crystal; space group; functional; result
AgGaSSe; I212121; OFR2; atomic volume 22.6 A^3/atom
In₂TeN; P4/mmm, No. 123; r2SCAN; near-Fermi-level density of states (DOS, window half-width ≈ 0.4 eV) 0.268 states/eV per atom
CsRbCdZrO₄; I-4, No. 82; optB88-vdW; formation energy per atom -2.30 eV/atom
Cu2ZnIn2Se2S3; Cm; SevenNet-0 (machine-learned potential); atomic volume 22.8 A^3/atom